Simulation summary

r²SCAN+rVV10 gives the band of the C-C stretch of CH3 bonded to C (mixed with the C-C stretch of CH2 bonded to C and Si; one mode per cell) at the reacting site after the step O-H* + Si(nPr)Cl3 → O-Si(nPr)Cl2* + HCl on amorphous SiO2 surface with 4.1 OH groups per nm² (cell area 1.5 nm²) (remark: such values missed their lab check in r2SCAN+rVV10; one small patch, and a learned potential made the glass; the product may have lower forms) a harmonic wavenumber of 1044 cm^-1 and a harmonic band position after H → D exchange of 862 cm^-1.